Computed values

Q: What does r2SCAN give for a (1 0 0) slab of Si2CGe [P-4m2, no. 115] (15.6 Å slab)?
A: The density of electronic states g(E) within roughly 0.2 eV on either side of the Fermi level is 0.104 states/eV per atom.

Task: estimate the RPBE result for a (11-20) slab of NiZnGaBi [P3m1, no. 156] (8.1 Å slab).
Answer: density of electronic states g(E) within roughly 0.2 eV on either side of the Fermi level 0.474 states/eV per atom